Calculated properties

PtNiCu6 (P4/mmm), Fe substituting for Pt, 1 in 4 / DFT-PBEsol / lattice constant a: 3.596 Å / lattice constant c: 7.188 Å / mean distance from the doped site to its 12 nearest neighbours: 2.546 Å / change in volume per atom: -0.847 %
VRuO4 (Cmmm), (010) surface, 13.3 Å film / DFT-PBE / density of states within about 0.2 eV of the Fermi level: 0.703 states/eV per atom
HfZr3O8 (Pmm2) / DFT-PBEsol / lattice constant a: 3.579 Å / lattice constant b: 7.155 Å / lattice constant c: 5.164 Å
β-InGaO3 / HSE06@PBE / computed band gap: 3.37 eV [measured: band gap = 3.3 eV (β-Ga2O3 type, approximate)]